| Compound | Space group | System | Theory | Remark | Result |
|---|---|---|---|---|---|
| gas-phase ion-pair formation e⁻ + Cr(CO)5(SMe2) → Cr(CO)4(SMe2)⁻ + CO⁺ + e⁻ | - | - | PBE0-D3(BJ)//ωB97X-D3(BJ) | not checked against measurements | thermodynamic threshold energy at 0 K 14.24 eV |
| GaAs | F-43m | Al on Ga's site at the Ga core of the 30° Shockley partial, Burgers vector 1/6⟨112⟩, line along ⟨110⟩, glide plane (111), core structure: glide set, with its core atoms paired along the line, one defect per 16.0 Å of line | HSE06 on r²SCAN geometries | the same calculation in r2SCAN missed its lab check in Si | binding energy to the dislocation (positive = attractive) at a Fermi level 0.42 eV above the VBM 0.04 eV; binding energy to the dislocation (positive = attractive) at a Fermi level 1.27 eV above the VBM 0.04 eV |
| ZnInGaO4 | R3m | interstitial B, ordered model, charge +3, no free-carrier scattering, 1e20 defects/cm³, averaged over directions | r²SCAN + T-matrix and Boltzmann transport | this method missed its lab check on dopants that give free carriers; the defect's scattering is probably a little low; the real, disordered material conducts heat much less well; probably a little high, from the phonon mesh | suppression of the phonon thermal conductivity at room temperature 40 %; 300 K thermal resistivity rise due to defects 28 m K/kW |
| polar orthorhombic (Pca21) ZrO₂ with In on 6.25% of the cation sites and compensating vacancies on 1.56% of the O sites | - | (111) film, +2% biaxial strain, Zr₃₀In₂O₆₃ SQS cell, homogeneous polarization switching via the tetragonal phase | r²SCAN+rVV10 | not checked against measurements | energy of the polarization-reversed state with respect to the starting state, for a fixed dopant arrangement -4.1 meV per formula unit; ½ΔP on switching, c-axis component 44.2 μC/cm2; Ps along the film normal 25.2 μC/cm2 |
| MoSi2 | I4/mmm | Cl migration by the interstitial mechanism, on the way Cl takes a site of Si and pushes that atom out | RPBE on rescaled r²SCAN geometries | not checked against measurements | migration energy Em within the (001) plane excluding ZPE 1.30 eV; activation energy for migration in the (001) plane including r2SCAN zero-point energy 1.27 eV |
| 4H-SiC | P6₃mc | carbon-on-silicon antisite defect adjacent to scandium incorporated on the silicon sublattice, 4H polytype, charge 0, spin 1/2, on the hexagonal site of Si and the quasi-cubic site of Si, about Cs symmetry, nucleus: Sc with 4 C at 2.10 to 2.23 Å, part of the defect, 3.0 Å from the atom with the most spin | PBEsol on HSE06 geometries | not checked against measurements; the sign means little, as η is near 1 | ⁴⁵Sc quadrupolar coupling constant CQ 11.1 MHz |
| amorphous ternary oxide containing indium and gallium in a mole ratio of 1 to 1 | - | Ga atom (neighbours O at 1.82, 1.83, 1.86 and 1.87 Å; nearest metal Ga at 3.16 Å; 3.92 Å from the defect) at an O vacancy holding one H (charge 0; as H on metal; the missing O was bonded to 3 In and 1 Ga; nearest metals Ga at 1.7 Å, In at 2.2 Å, In at 2.7 Å, In at 2.8 Å and Ga at 3.5 Å) | DFT-r2SCAN | a learned potential made the glass; this form is never the stable one in HSE06 | site-projected s spin magnetisation (PAW sphere) 0.006 electrons; α minus β p-electron population in the atom's PAW sphere 0.006 electrons; d spin density integrated over the atom's PAW sphere 0.001 electrons |
| hydroxylated bixbyite In2O3(111), with 3.4 bridging OH per nm² | - | N atom (in C8H25HfN4; bonded to 2 C and Hf, and to In of the surface) of reacted Hf(NMe2)4 (turned into C8H25HfN4 (with H from the slab, on In and O)), coverage 0.56 per nm² | r²SCAN+rVV10 | other products may be lower | length of the shortest nitrogen–carbon bond 1.45 Å; maximum N–C bond length 1.46 Å; N–Hf bond length 2.28 Å; interatomic distance of the N-In bond (adsorbate to substrate) 2.32 Å; vertical distance above the highest heavy atom of the adsorbate-free surface 0.6 Å |
| monoclinic ZrO2 | P21/c | Ge on Zr's site next to Ge on Zr's site, in its lowest form at each charge | DFT-HSE06 | not checked against measurements | formation energy change ΔE_form of the defect in charge state 0 for a -1.5% hydrostatic change in cell volume -97 meV; formation energy change ΔE_form of the defect in charge state 0 for a +1.5% hydrostatic change in cell volume 92 meV; strain-induced shift in formation energy under -2% in-plane biaxial strain on (001), charge state q = 0 -780 meV; strain-induced shift in formation energy under +2% in-plane biaxial strain on (001), charge state q = 0 463 meV; formation energy change ΔE_form of the defect in charge state 0 (uniaxial stress ∥ [100], -1% strain) -61 meV; formation energy change ΔE_form of the defect in charge state 0 (uniaxial stress ∥ [100], +1% strain) 65 meV |
| Al vacancy near the interface of pseudomorphic Al₀.₂₅Ga₀.₇₅N on GaN(0001) | - | GaN (0001̄) N-face against Al₀.₂₅Ga₀.₇₅N, interface 2, 6.1 Å into Al₀.₂₅Ga₀.₇₅N, site bonded to 4 N | DFT-HSE06 | one site in one model; the defect moves or rebonds away from this site; a broken-symmetry spin state; this method missed its lab check | effective correlation energy U_eff at charge state +2 0.13 eV; effective correlation energy U_eff at charge state +1 -0.36 eV |
| reaction Al(CH3CH(CH2)CH3)2* + Ni(tmeda)Cl2* → Al(CH3CH(CH2)CH3)2Cl* + Ni(tmeda)Cl* on Al/Ni-terminated NiAl(110) | - | tmeda: tetramethylethylenediamine | harmonic transition-state theory on optB88-vdW//rev-vdW-DF2 | the same calculation in rev-vdW-DF2 missed its lab check on barriers; the path may rise further; only an estimate, as no saddle converged; further bonds break past the saddle | log10(kf/s⁻¹) at 200 °C, per site at unit coverages 9.2; log10(kf/s⁻¹) at 300 °C, per site at unit coverages 9.6; log10(kf/s⁻¹) at 400 °C, per site at unit coverages 10.0; log₁₀(k_−1/s⁻¹), reverse step, per site with θ = 1 for each reacting adsorbate, T = 300 °C 1.0 |
| Si2 W1 | I4/mmm | Reᵢ diffusion | PBEsol on r²SCAN geometries | not checked against measurements | Em in the (001) plane 1.37 eV; migration barrier in all three dimensions 1.94 eV |
| 2H-WS2 | P63/mmc | Cl on S's site next to Ta on W's site, 2H polytype, at the measured lattice, charge 0 | DFT-r2SCAN | - | mean QTAIM charge q(W) of 2 atoms 4.1 Å from the centre of the defect 1.33 e |
| α-cristobalite SiO₂(101) with 4.9 single Si-OH groups per nm² | - | reaction O-WF5* + N2H4 → O-WF4(NHNH2)* + HF (co-reactant's ligand exchange; following O-H* + WF6 → O-WF5* + HF; the grafted W is bonded to one O of the surface), slab model with a 1.63 nm² lateral cell | HSE06-D3(BJ)//r²SCAN+rVV10 | r2SCAN+rVV10 missed its lab check on barriers; a higher saddle may lie on the way; a lower path may exist; the path ends above the lowest product, and the step's own rise may be far lower | energetic span of the reaction path, desorption included (largest rise from any state to a later one) 1.40 eV |
| CH₄ on η2-CuAl(001), Al/Cu termination, axes chosen so that b < c < a | - | - | r²SCAN+rVV10//rev-vdW-DF2 | the same calculation in rev-vdW-DF2 missed its lab check on binding energies | harmonic-oscillator adsorption free energy at 10 Pa, 200 °C 0.63 eV; harmonic-oscillator adsorption free energy at 10 Pa, 300 °C 0.77 eV; harmonic-oscillator adsorption free energy at 10 Pa, 400 °C 0.92 eV |
| O vacancy with 2 neighboring O replaced by 2 N, near the a-Al₂O₃/a-InGaZnO₄ interface | - | 6.4 Å into the a-InGaZnO₄ from interface 1 | DFT-r2SCAN | one site in one model; a metastable level in HSE06; the glass itself may hold the carrier; includes a wider rearrangement of the stack; an unsure charge correction; the same calculation in HSE06 missed its lab check | trap energy ET − EV for the +3/+2 transition, with respect to the a-InGaZnO₄ valence band 1.41 eV |